Calculations on PbO₂ (I4/mmm) with DFT-PBE yield a net magnetization of 0.00 Bohr magnetons per atom.

With DFT-r2SCAN, we obtain for Tl₂GeS₃ (P-1) a net magnetization of 0.00 Bohr magnetons per atom.

With HSEsol, we obtain for SrCa₂P₂ (P6₃/mmc) a net magnetization of 0.00 Bohr magnetons per atom.

Calculations on CoCrF₆ (R-3) with DFT-PBE yield a net magnetization of 0.12 Bohr magnetons per atom.